First-principles data

## Sr2MnReO6 [Fm-3m, No. 225]
r2SCAN results
remark: doubtful
E_form: -2.5 eV/atom